hybrid DFT (HSE06) predicts that the (11-20) surface of GdTlSe2 (space group R-3m) (8.3 Å film) has a valence band maximum below the vacuum level of 4.80 eV.

HSE06+D3 gives a two-dimensional structure of MoSSe (space group #58) (3-layer slab) a valence band maximum below the vacuum level of 5.64 eV.

hybrid DFT (HSE06) predicts that the (10-10) Li₂TeF₆ surface (space group #162) (thickness t = 13.1 Å) has a valence band maximum below the vacuum level of 7.22 eV.

rev-vdW-DF2 predicts that the (010) Sr₂Cu₂HfSe₅ surface (space group #12) (thickness t = 8.0 Å) has a valence band maximum below the vacuum level of 4.75 eV.

DFT-LDA gives the (010) Na₂ZnPH surface (space group #11) (thickness t = 9.9 Å) a valence band maximum below the vacuum level of 4.17 eV.

HSEsol predicts that the (110) surface of Mg2ZnO3 (space group Cmc21) (9.8 Å film) has a valence band maximum below the vacuum level of 6.96 eV.

hybrid DFT (HSE06) predicts that the (0001) AlP₃ surface (space group #166) (thickness t = 9.1 Å) has a valence band maximum below the vacuum level of 6.06 eV.

HISS predicts that a two-dimensional structure of CaBi₂S₄ (space group #166) (2-layer slab) has a valence band maximum below the vacuum level of 7.06 eV.